At the SOGGA11 level, In_Pd (site 1 of 4) in Pd₇Pt₃ (space group #2) (site fraction 1/21) shows a DOS near EF (about ±0.4 eV) of 1.522 states/eV per atom.

At the r²SCAN+SOC level, V_Pd[0] (next to 4 Au and 8 Pd) in AuPd₆Pt (space group #123) (supercell of 32 atoms) shows a DOS near EF (about ±0.4 eV) of 1.387 states/eV per atom.